DFT-r2SCAN run on AuInBi (P63mc) finished: density of states within about 0.2 eV of the Fermi level = 0.473 states/eV per atom